Simulation summary

Crystal	Symmetry	System	Theory	Remark	Result
antipolar orthorhombic Pbca ZrO2 with a gallium cation fraction of 6.25% and a compensating oxygen-vacancy concentration of 1.56% of O sites	-	clamped to the polar phase's (001) plane at +1% biaxial strain, in its own lowest orientation, one quasi-random Zr30Ga2O63 cell	r²SCAN	not checked against measurements	energy relative to the polar orthorhombic Pca2_1 film 10.2 meV per formula unit
a Ga dangling bond (backed by three N) with added SH near the interface of Al2SiO5 on GaN(0001)	-	0.8 Å into the GaN from interface 1, the Ga face, (0001), of GaN against Al2SiO5	HISS	one site in one model; the site was built around H, so may be tight; a lower structure may be missing; the passivant also bonds to other atoms; a nearby site is lower; a lower state of another sort isn't counted; its depth differs with its charge; not checked against measurements	binding energy with respect to a gas-phase SH radical, positive when bound, with charge q = 0 before and after 0.89 eV; binding energy of SH (positive for bound) referenced to the free SH radical, EF at the conduction-band minimum of GaN 0.89 eV
mono-H-terminated Ge(111), one H per top-layer Ge	-	etch step (*Ge)2GeI2 + I2(g) → (*Ge)GeI3 + *GeI (I2 breaking the Ge-Ge back bond; once the site has reacted with 1 HI), 1.25 nm² cell	RPBE//r2SCAN+rVV10	not checked against measurements	adsorption energy E_ads prior to reaction, with negative values for exothermic adsorption 0.00 eV
reactant complex (RC) of the protolysis IrCl3(g) + N2H4(g) → Ir(NH2NH)Cl2(g) + HCl(g)	-	triplet	r2SCAN-D4//ωB97X-D3(BJ)	not checked against measurements; strong spin-orbit coupling is left out	H − H(separated reactants) at 298 K -183.9 kJ/mol
hexagonal WC (tungsten carbide)	P-6m2	WC-type structure, in uniaxial strain normal to (11-20), lateral lattice held	r²SCAN	-	W-C bond length (most elongated bond of this type) under a tensile strain of 33% 2.565 Å; W-C bond length (most elongated bond of this type) under a tensile strain of 36% 2.605 Å
VN	P-6m2	Au migration by the vacancy mechanism, on V's site, paired with a vacancy of V, rich limits set by the pure elements or spontaneous vacancies, ignoring other compounds	r²SCAN	this method missed its lab check; a structure wasn't relaxed in its final electronic state; diffusion in real samples may be far faster	activation energy of diffusion with equilibrium vacancies, V-rich 6.81 eV; activation energy of diffusion with equilibrium vacancies, N-rich 4.10 eV
amorphous In-Ga-Zn-O (In:Ga:Zn = 3:1:2)	-	O atom (bonded to 2 In and 2 Zn; 3.29 Å from the defect) at an O vacancy (charge 0; the missing O was bonded to 3 In and 1 Ga; nearest metals In at 1.9 Å, In at 2.1 Å, In at 2.3 Å, Ga at 2.9 Å and Zn at 3.3 Å)	r²SCAN	such values missed their lab check; a learned potential made the glass	¹⁷O quadrupole coupling C_Q (eQV_zz/h) 2.53 MHz; quadrupole asymmetry parameter η 0.77
Ni transport along the (10-12)/[1-210] symmetric tilt grain boundary in hexagonal close-packed Ru	-	-	RPBE	the same calculation in r2SCAN missed its lab check; may depend on the cell's width	change in diffusion activation energy from bulk to boundary (direction of lowest activation energy) -0.83 eV; activation energy in the easiest direction minus the bulk value, plus the segregation energy -1.31 eV
5-layer stack of InSe in AbbA BccB CaaC BccB AbbA stacking	-	sites lettered from the bottom, anions in capitals	LDA	not checked against measurements	a (fixed at the monolayer value) 3.951 Å; dipole potential step (upper vacuum relative to lower vacuum) 0.0 mV; vertical 2D polarization (up is positive) 0.000 pC/m
(001) facet of monoclinic-phase HfO2, fluorinated to 7.6 bridging F per nm²	-	intact adsorbed HfCp(NMe2)3, coverage 0.95 per nm²	r2SCAN on r2SCAN+rVV10 geometries	one of several forms of this termination; the surface is metastable, as it has a lower form	vacuum level (VL) shift due to the adsorbate, referenced to the adsorbate-free surface -1.12 eV
2H-molybdenum diselenide	-	Ag_Mo	G₀W₀@r2SCAN + r2SCAN+rVV10 relaxation energies	not converged with the cell's size; less sure for a partly filled d or f shell; not checked against measurements	donor level (0/+1) above Ev 0.16 eV
the reaction cyclo[CH2CH2CH2CH2CH]* → cyclo[CH2CH2CH2CHCH]* + H* on Pt(111)	-	-	r2SCAN+rVV10//rev-vdW-DF2	the same calculation in rev-vdW-DF2 missed its lab check	activation energy from the adsorbed reactant 0.44 eV
polar orthorhombic (Pca21) HfO2 with Y on 3.12% of the cation sites and V on 3.12% of the cation sites	-	stress-free, one quasi-random Hf30YVO64 cell	r2SCAN+rVV10	-	ECN(Y) 6.8; average bond length lav of Y 2.253 Å; ECN(Hf) 6.7; average bond length lav of Hf 2.127 Å; ECN(V) 4.9; average bond length lav of V 1.856 Å
cubic InAs (indium arsenide)	F-43m	in shear on (001) along [110], other stresses relaxed	r²SCAN	not checked against measurements	critical engineering shear strain at the stress peak 31.5 %
clean (111) surface of gold	-	band of the symmetric C-H stretch of CH3 bonded to N (2 modes per cell) at the reacting site after the step SiMe3(NMe2) → SiMe3* + NMe2*, 1.2 nm² cell	PBEsol	not checked against measurements; the real surface's full reconstruction is left out; the product may have lower forms	IR intensity per cell with the field normal to the surface 5.6 km/mol
the product complex of the gas-phase ligand exchange BBr2CH2CH3 + Zn(C2H5)2 → BBr(CH2CH3)2 + Zn(C2H5)Br	-	singlet	ωB97M-V//ωB97X-D3(BJ)	not checked against measurements	H − H(separated reactants) at 298 K -158.9 kJ/mol
trigonal W2C (ditungsten carbide)	P-31m	Cr_W, rich limits set by the pure elements or spontaneous vacancies, ignoring other compounds	PBEsol on r2SCAN geometries	not checked against measurements	Cr impurity formation energy in the W-rich limit, referenced to bulk Cr 0.06 eV; Cr impurity formation energy in the C-rich limit, referenced to bulk Cr -0.04 eV
4H-SiC	P63mc	Al on C's site, on the quasi-cubic site of C, net spin 2 μB at charge +3 and 1 μB at charge +2	HSE06	the spin is unsure; the same atoms are lower as another defect	mass-weighted atomic displacement between the relaxed +3 and +2 charge states 1.16 amu^½ Å; ΔR_max between charge states +3 and +2 0.15 Å
cubic Y2O3	Ia-3	Si on Y's site next to a vacancy of O, charge 0, spin 1/2, on the Y site with 6 O at a mean 2.28 Å, about C1 symmetry, nucleus: Si with 2 O at 1.68 to 1.69 Å, part of the defect and with the most spin	DD-PBE0 on HSE06 geometries	this charge is never the stable one; the isotropic part lacks core polarization	Fermi-contact hyperfine coupling a for silicon-29 30.5 MHz; b(²⁹Si) (A∥ = a + 2b) -47.5 MHz
the aqueous cleavage of the Ge-Si bond of Ge(SiH3)2(OH)-SiH3 (a cluster model of SiGe) by NH2O⁻	-	3 further explicit waters, etchant at 1 mol/L, associative path	LC-ωPBE-D3(BJ)/SMD//B3LYP-D4	this method missed its lab check	relative Gibbs energy of the pre-reactive complex (25 °C, separated reactants as zero) 0.9 kJ/mol; relative Gibbs energy of TS1 (Ge-O bond forming and H transfer, 25 °C, separated reactants taken as zero) 18.2 kJ/mol; ΔG(INT1, adduct) at 25 °C relative to separated reactants 16.0 kJ/mol; G(INT2) − G(separated reactants) at 25 °C (bond broken, new group on the center) 91.9 kJ/mol; free energy of the third activated complex (H transfer) relative to the sum of the individual reactant free energies at 25 °C 98.1 kJ/mol; ΔG(separated reactants → product complex) at 25 °C 4.7 kJ/mol
decomposition of Co(CH2CHCH2)(CO)3* to Co(CH2CHCH)(CO)3* + H* over silicon-terminated CoSi2(111) with preadsorbed chlorine (8.1 atoms/nm²)	-	1.49 nm² cell	r2SCAN+rVV10//rev-vdW-DF2	the same calculation in rev-vdW-DF2 missed its lab check on clean surfaces' barriers; the barrier may be too high, as the path starts above the reactants' lowest state; the layer rearranges into a higher form than its reference, and a lower one may exist	TS energy vs. gas-phase reactant 1.73 eV
α-cristobalite SiO2(101) with a single-silanol surface concentration of 4.9 × 10¹⁴ cm⁻²	-	reaction O-Ge(OEt)3* + Se(SiMe3)2 → O-Ge(OEt)2(Se(SiMe3))* + SiMe3(OEt) (ligand swap with a co-reactant; following O-H* + Ge(OEt)4 → O-Ge(OEt)3* + EtOH; the grafted Ge is bonded to one O of the surface), 1.63 nm² cell	r2SCAN+rVV10	-	TS bond length of the new Ge-Se bond 2.47 Å; TS bond length of the new Si-O bond 1.93 Å; TS bond length of the scissile Se-Si bond 2.66 Å; TS bond length of the scissile Ge-O bond 1.98 Å
rutile germanium dioxide	-	N_O, net spin 1 μB at charge +4 and 0 μB at charge +3, in a metastable form at charge +3	DD-r2SCAN	it has rearranged away from the named sites; the same atoms are lower as another defect; one charge is never the lowest (negative U); such values missed their lab check	vertical optical emission energy, conduction band to defect, charge +4 before capture 1.76 eV; vertical absorption energy for exciting a valence band electron to the defect at charge +4 3.24 eV
amorphous In-Zn mixed oxide with a molar In-to-Zn ratio of 1:5	-	Zn atom (bonded to 4 O; 3.48 Å from the defect) at an O vacancy (charge 0; the missing O was bonded to 4 Zn; nearest metals Zn at 1.7 Å, Zn at 1.8 Å, Zn at 1.9 Å, Zn at 2.1 Å and Zn at 3.2 Å)	LAK on r2SCAN geometries	such values missed their lab check; a learned potential made the glass; it may ionize in a larger cell	C_Q(⁶⁷Zn) -16.2 MHz
ordered Hf0.5Zr0.5O2	Pc	F_O-Y_Zr pair, polar orthorhombic phase, Hf and Zr in alternate (001) planes, charge +1, spin 1/2, on the O site with 1 Hf and 2 Zr at a mean 2.11 Å, about C1 symmetry, nucleus: O with 2 Hf at 2.09 to 2.13 Å and 1 Zr at 2.19 Å, 2.7 Å from the atom with the most spin	r2SCAN on HSE06 geometries	a lower, rearranged state exists	CQ(¹⁷O) 0.84 MHz; Voronoi spin population of the atom 0.061 electrons
the aqueous cleavage of the Si-N bond of SiF3-NHSiH3 (a cluster model of silicon nitride) by water	-	4 further explicit waters, in pure water, associative path	ωB97M-V/SMD//B3LYP-D4	this method missed its lab check; no saddle was found, so a constrained structure stands in for it	ΔE_elec of TS1 (Si-O formation) vs. separated reactants -33.1 kJ/mol; electronic energy of the fourth transition structure (breaking of the Si–N bond) measured from the reactants at infinite separation -49.8 kJ/mol
aqueous cleavage of the Si-O bond of Si(CH2OH)(OH)2-OSiH3 (a cluster model of a low-k film or a silane's monolayer) by water (helped by H3PO4)	-	3 further explicit waters, etchant at 1 mol/L, associative path	LC-ωPBE-D3(BJ)/SMD//B3LYP-D4	this method missed its lab check; in ωB97M-V/SMD it lies below a neighboring minimum, so is no barrier from that side; a structure keeps a stray imaginary mode	relative Gibbs energy of TS1 (Si-O bond forming and H transfer, 25 °C, separated reactants taken as zero) 63.0 kJ/mol
a-Si3N4 (4.3 F nm⁻², 4.3 NH nm⁻²)	-	etch step (*N)2(*NH)SiF + HF(g) → (*N)(*NH)SiF2 + *NH (HF breaking the Si-N back bond (to *N)), at the Si that starts bonded to F at 1.59, N at 1.69, N at 1.80 and N at 1.84 Å, whose 1.80 Å bond breaks, 1.16 nm² cell	r2SCAN+rVV10	one patch of a glass that a learned potential made; one site of one small amorphous model; the surface is metastable, as it has a lower form	zero-point energy correction to the barrier relative to the adsorbed reactant -0.06 eV; zero-point energy difference, transition state minus isolated reactants 0.02 eV; ΔZPE for reactant adsorption 0.07 eV
luzonite Ga0.75Al0.25As	-	Na_Ga, an ordered alloy	DD-RSH-CAM	-	acceptor level (−1/0) above Ev 0.40 eV; acceptor level (−1/0) below Ec 1.49 eV; double acceptor level (−2/−1) above Ev 0.72 eV; double acceptor level (−2/−1) below Ec 1.17 eV
diamond (carbon)	-	Mg_C-N_C pair, in its lowest form at each charge	DD-r2SCAN	-	V_rel (q = +1, EF = VBM) 9.8 Å³; defect relaxation volume in charge state +1 at EF = E_CBM 10.7 Å³; strain derivative of the defect formation energy, dE_f/dε, for biaxial tension in the (001) plane, q = +1, EF at the VBM -514 meV/%; strain derivative of the defect formation energy for uniaxial stress along [110] (tensile strain positive), charge state +1, EF at the VBM, minimum over defect orientations -286 meV/%; maximum strain derivative of the defect formation energy over orientations, uniaxial tension along [110], charge state +1, Fermi level at the VBM -223 meV/%
t-PbZr0.5Ti0.5O3(001) (space group P4mm) between VN(001) electrodes in short circuit	-	17 cation planes thick, ending in PbO, ordered alloy, rock-salt VN strained to fit the film, abrupt single-domain model, at the interface that the polarization points away from	r2SCAN+rVV10	not checked against measurements	d_int (last cation plane of the film to first plane of the electrode) 2.75 Å; buckling of the first electrode layer 0.73 Å; Bader charge summed over the near half of the electrode, per interface area 2.92 e/nm²; mean QTAIM charge of the outermost O atoms in the film -1.14 e; Δz_max of the film's O beyond its outermost cations 0.68 Å
fluorinated wurtzite ZnO(10-10) with 11.9 F per nm²	-	surface O atom (bonded to 3 Zn, and to Zr of the adsorbate; 1.7 Å below the adsorbate-free surface's top heavy atom) beside reacted ZrCl4 (split into Cl3F2Zr (with F2 from the slab, on O and Zn) and Cl (on Zn)), coverage 0.75 per nm²	r2SCAN on r2SCAN+rVV10 geometries	the surface is metastable, as it has a lower form; other products may be lower	Bader atomic charge q(O) in the electronic ground state -1.28 e; final-state partial charge on O from Bader analysis, including the charge of the core hole -0.81 e